First-principles data

[BLYP] Pb₃Sn₂HgTe₆ in Pm, Sb_Te (next to 5 Pb and 1 Sn), substituted fraction x = 1/12 (remark: doubtful: it includes the strain energy of another functional's geometry): energy of substitution = 1.23 eV
[GGA-PBEsol] ordered Cd₀.₄Zn₀.₆S₀.₄Te₀.₆ in Cm, In_Cd (next to 4 Te), substituted fraction x = 1/6 (remark: doubtful): energy of substitution = 0.77 eV